Simulation summary

| Crystal | Space group | System | Theory | Remark | D(E) averaged from about 0.4 eV below to about 0.4 eV above EF [states/eV per atom] |
|---|---|---|---|---|---|
| orthorhombic WMoSi4 | Cmme, orthorhombic | neutral point defect Mo(W), 36-site supercell | DFT-PBEsol | - | 0.118 |
| orthorhombic W3GeSi5 | Fmm2, orthorhombic | neutral point defect Ge(W) (next to 3 Ge and 7 Si), 27-site supercell | DFT-PBE | - | 0.237 |
| orthorhombic WMo2VS8 | Pmm2, orthorhombic | point defect As(S) (next to 1 Mo and 2 W), doped with 6.25% arsenic | r2SCAN+D3(BJ) | doubtful | 0.355 |
| triclinic HfTi5N6 | P-1, triclinic | - | DFT-r2SCAN | - | 0.398 |
| Ru2Ir5Co5 | P3m1 | - | DFT-PBEsol | doubtful | 1.179 |
| TaWSi4 | C2/m | - | r2SCAN+rVV10 | - | 0.230 |
| trigonal GeSi8C3 | P3m1, trigonal | neutral point defect V(Si) (site 6 of 8), 36-site supercell | PBE+D3 | - | 0.166 |
| cubic Li2PdAl | F-43m, cubic | - | DFT-PBE | - | 0.383 |
| Si3CGe2 | P3m1 | neutral Ge vacancy (site 2 of 2), 24-atom cell | RPBE | - | 0.237 |
| trigonal NbSi3C4 | P3m1, trigonal | - | DFT-PBEsol | doubtful: the average over energy may be far from the value at the Fermi level itself, and can even change the other way | 0.253 |
| cubic LiIn3 | Pm-3m, cubic | point defect Zn(In), sublattice concentration 1/24 | DFT-PBEsol | doubtful | 0.341 |
| rock-salt ZrN | Fm-3m | neutral N vacancy, 54-atom cell | DFT-PBEsol | - | 0.340 |
| trigonal GeSi5C5Sn | P3m1, trigonal | point defect B(C) (site 2 of 5), doped with 20% boron | DFT-PBEsol | - | 0.162 |
| Zr3TiN4 | Pm-3m | - | DFT-PBE | - | 0.393 |
| cubic RuPtAl2 | Fm-3m, cubic | point defect Cu(Pt), sublattice concentration 1/8 | DFT-PBEsol | - | 0.323 |
| tetragonal In2AsN | P-4m2, tetragonal | - | DFT-PBEsol | doubtful | 0.165 |